Crystal	Space group	Case	Functional	Remark	log₁₀ c_eq (dissolved Br atoms per host atom, T = 100 °C)	log₁₀ c_eq (dissolved Br atoms per host atom, T = 400 °C)	log₁₀ c_eq (dissolved Br atoms per host atom, T = 800 °C)
PtAl2	Fm-3m	interstitial Br, Br takes a site of Pt and pushes that atom out, under 1 bar each of HBr and H2, if no compound forms	DFT-r2SCAN	not checked against measurements; the lowest interstitial has a host atom off its site, which may take a high barrier to reach; in the undisturbed crystal it would dissolve less, bind to vacancies much more strongly and perhaps move faster	-26.7	-16.6	-11.9